Formula  Case  Functional  Remark  Result
180° domain wall on the (100) plane of Pca2_1 Hf$_{0.5}$Zr$_{0.5}$O$_{2}$  with the tetragonal pattern kept and the polar layers shifted by half a cell, cations ordered in planes that alternate along c, at -3% biaxial strain across the polar axis  DFT-r2SCAN  not checked against measurements  wall energy 533.6 mJ/m²; barrier for the whole wall to move one step, with oxygen staying in its cation tetrahedron 6.4 mJ/m²; polarization change across the domain wall, O staying in its cation tetrahedron 124.7 μC/cm²
(31$\bar{4}$0)-oriented 180° domain wall in GaN with the wurtzite structure  IDB*-type boundary kinked every 3½ cells, advancing by displacement of its kinks, biaxially strained by +4% in the plane normal to the polar axis  LDA on r2SCAN+rVV10 geometries  not checked against measurements  wall energy 299.8 mJ/m²; areal energy barrier for rigid domain-wall motion by one step 116.4 mJ/m²
(11$\bar{2}$0)-oriented 180° domain wall in ZnO with the wurtzite structure  armchair polarity inversion boundary  DFT-r2SCAN  not checked against measurements  wall energy 192.5 mJ/m²; areal energy barrier for rigid domain-wall motion by one step 132.5 mJ/m²; polarization change across the domain wall 169.3 μC/cm²
180° domain wall on the (010) plane of Pca2_1 ZrO$_{2}$  with the tetragonal pattern reversed and the polar layers in register, which is locally Pbca, strained across the polar axis by +3% along a and 0% along b  HSE06 on r2SCAN+rVV10 geometries  not checked against measurements  wall energy 61.8 mJ/m²; barrier for the whole wall to move one step, with oxygen staying in its cation tetrahedron 555.3 mJ/m²
(31$\bar{4}$0)-oriented 180° domain wall in AlN with the wurtzite structure  IDB*-type boundary kinked every 3½ cells, advancing by displacement of its kinks, biaxially strained by -2% in the plane normal to the polar axis  DFT-PBEsol  not checked against measurements  wall energy 310.7 mJ/m²; areal energy barrier for rigid domain-wall motion by one step 167.6 mJ/m²; polarization change across the domain wall 287.4 μC/cm²
180° domain wall on the (100) plane of Pca2_1 HfO$_{2}$  with the tetragonal pattern reversed and the polar layers in register, at +1% biaxial strain across the polar axis  DFT-PBEsol  not checked against measurements  wall energy 304.1 mJ/m²; domain-wall migration barrier for a one-step move of the whole wall, oxygen crossing the cation plane 21.6 mJ/m²; wall polarization change ΔP, with oxygen crossing the cation layer 137.5 μC/cm²
(21$\bar{3}$0)-oriented 180° domain wall in MgTe with the wurtzite structure  IDB*-type boundary kinked every 2½ cells, advancing by displacement of its kinks, biaxially strained by -3% in the plane normal to the polar axis  r2SCAN+rVV10  not checked against measurements  wall energy 108.2 mJ/m²; areal energy barrier for rigid domain-wall motion by one step 70.9 mJ/m²; threshold field for barrier-free displacement of the whole domain wall at 0 K 19 MV/cm; polarization change across the domain wall 96.2 μC/cm²
180° domain wall lying on (11$\bar{2}$0) in R3c LiTaO$_{3}$  180° Y wall under +1% basal-plane biaxial strain  DFT-PBEsol  not checked against measurements  wall energy 63.9 mJ/m²; areal energy barrier for rigid domain-wall motion by one step 17.8 mJ/m²; polarization change across the domain wall 113.1 μC/cm²
the 180° domain wall on (10-10) in wurtzite Al0.870B0.130N  the zigzag inversion boundary IDB*, one random arrangement of 216 sites  LDA on r2SCAN+rVV10 geometries  not checked against measurements  wall energy 259 mJ/m²; mean energy barrier for one-step propagation of a planar domain wall 491 mJ/m²
(11$\bar{2}$0)-oriented 180° domain wall in ZnSe with the wurtzite structure  (11-20) armchair IDB, ε$_{xx}$ = ε$_{yy}$ = -3% with z ∥ c  DFT-r2SCAN  not checked against measurements  wall energy 202.7 mJ/m²; areal energy barrier for rigid domain-wall motion by one step 147.3 mJ/m²; polarization change across the domain wall 124.2 μC/cm²
180° domain wall on the (010) plane of Pca2_1 Hf$_{0.500}$Zr$_{0.500}$O$_{2}$  inverted tetragonal order, polar layers lined up across the wall, wall region of Pbca type, single disorder realization, 168 sites  r2SCAN+rVV10  not checked against measurements  wall energy -31 mJ/m²; mean barrier for the wall to move one step, held flat (with oxygen crossing the cation plane) 235 mJ/m²
the 180° domain wall on (10-10) in wurtzite Ga0.815Sc0.185N  the zigzag inversion boundary IDB*, one random arrangement of 216 sites  r2SCAN on r2SCAN+rVV10 geometries  not checked against measurements  wall energy 242 mJ/m²; mean energy barrier for one-step propagation of a planar domain wall 430 mJ/m²
(11$\bar{2}$0)-oriented 180° domain wall in BeO with the wurtzite structure  (11-20) armchair IDB, ε$_{xx}$ = ε$_{yy}$ = -4% with z ∥ c  HSE06 on r2SCAN+rVV10 geometries  not checked against measurements  wall energy 285.3 mJ/m²; areal energy barrier for rigid domain-wall motion by one step 384.8 mJ/m²